Calculations on orthorhombic B4CrPr [Pbam, No. 55] with r²SCAN yield a volume per atom of 10.7 A^3/atom.
Calculations on orthorhombic InLa2N [Cmcm, No. 63] with r²SCAN yield a B0 of 70 GPa.
With derived from the RPA on the spins' coupling (on r²SCAN+U's orbitals), we obtain for monoclinic BrCl2Cr [C2/m, No. 12] (remark: too small to rank the orders) a RPA stabilization energy of the lowest antiferro- or ferrimagnetic order over FM of -0.3 meV per magnetic atom.
With HSE06, we obtain for cubic Bi2O7Pt2 [Fd-3m, No. 227] a calculated bandgap of 2.12 eV.
With r²SCAN, we obtain for cubic Co6LiY12 [Im-3, No. 204] a theoretical density of 5.06 g cm⁻³, a decomposition energy (negative if stable) of 37 meV per atom, an E_coh of 4.21 eV atom⁻¹ and a Fermi-level density of states of 0.94 per eV per atom.
Calculations on rhombohedral CrF6Rb [R-3, No. 148] with PBEsol+DMFT at 600 K, paramagnetic yield a largest DMFT instantaneous local moment m_inst along the spin quantisation axis of 1.66 Bohr magnetons, a largest long-time local moment (z component, paramagnetic DMFT) of 1.00 Bohr magnetons and a calculated energy gap of the paramagnetic state from dynamical mean-field theory of 0.0 eV.
With r²SCAN+U, we obtain for triclinic Ag3O12V4 [P1, No. 1] a theoretical density of 4.91 g cm⁻³ and a decomposition energy (negative if stable) of 27 meV per atom.
With PBEsol+DMFT at 600 K with a fixed double counting, paramagnetic, we obtain for Ti4MoC5 [P63/mmc] (double counting: fixed, bands: pbesol, kelvin: 600) a DMFT gap in the paramagnetic phase of 0.0 eV, a DMFT mass enhancement 1/Z of 1.07, a linear specific-heat coefficient γ (DMFT, per f.u.) of 3.0 mJ/(mol K²), a DMFT local moment m_loc on long timescales of 0.06 Bohr magnetons and a DMFT local moment μ_loc (instantaneous) of 1.713 Bohr magnetons.
With HSE06, we obtain for NdGa3(BO3)4 [R32] a K_HSE06 of 190 GPa, an elastic shear modulus μ at the HSE06 level of 64 GPa and a HSE06 Young's modulus of 173 GPa.
Calculations on orthorhombic O16Sn7Ti [Immm, No. 71] with HSE06 yield a calculated bandgap of 3.39 eV.
Calculations on orthorhombic AsClF8O [Pna21, No. 33] with r²SCAN+rVV10 yield a ΔHf of -1.58 eV atom⁻¹.
Calculations on hexagonal AsMn4Sb3 [P-6m2, No. 187] with r²SCAN yield an αV/3 at 300 K (r2SCAN, full QHA) of 21.7 ×10⁻⁶ K⁻¹ and an absolute ratio of negative- to positive-Grüneisen mode contributions to thermal expansion at 300 K, calculated with r²SCAN of 0.00 %.
With HSE06, we obtain for orthorhombic CdCsLuTe3 [Cmcm, No. 63] a calculated bandgap of 2.19 eV.
Calculations on tetragonal BaCrS2 [P4/nmm, No. 129] with r²SCAN (remark: the magnetic order is undecided) yield a site magnetic moment (max.) of 3.31 Bohr magnetons, a Js of 0.00 T, an unsigned degree of spin polarisation at EF of 0.00 % and an energy of the lowest non-ferromagnetic order relative to the ferromagnetic state of -4 meV per magnetic atom.
Calculations on orthorhombic Ni6YZn6 [Immm, No. 71] with r²SCAN yield a calculated bandgap of 0.00 eV.
With rev-vdW-DF2, we obtain for rhombohedral Bi2Se4Sr [R-3m, No. 166] a theoretical density of 6.60 g cm⁻³ and a decomposition energy (negative if stable) of 29 meV per atom.
Calculations on tetragonal CuHfSi2(102) [P4/nmm, No. 129] with r²SCAN yield an electron work function of 4.50 eV.
With r²SCAN, we obtain for Zr6ZnBi2 [P-62m] a volume per atom of 22.8 A^3/atom.
With HSE06, we obtain for tetragonal GeIn2Se [I-42d, No. 122] a calculated bandgap of 0.42 eV.
Calculations on rhombohedral Ca2LaPt2 [R-3, No. 148] with r²SCAN yield a calculated bandgap of 0.00 eV.
With derived from r²SCAN and from AFQMC on cohesion (with the RPA's size correction), we obtain for SrGeTeO6 [P312] a cohesive energy density (CED) by auxiliary-field QMC of 0.3498 eV/Å³.
With r²SCAN with independent particles and r²SCANh's gap, at long wavelengths, we obtain for trigonal N2SrZn2 [P-3m1, No. 164] (gap: own, wavelength: 589, thickness: 500) an independent-particle refractive index in the long-wavelength limit of 2.56 and an IPA birefringence Δn(0) in the static limit of 0.018.
With r²SCAN+rVV10, we obtain for elpasolite-type AgCs2F6In a theoretical density of 5.51 g cm⁻³, a decomposition energy (negative if stable) of -21 meV per atom and an E_coh of 3.95 eV atom⁻¹.
With r²SCAN, we obtain for orthorhombic F3Y a magnetic moment of 0.00 μB per atom.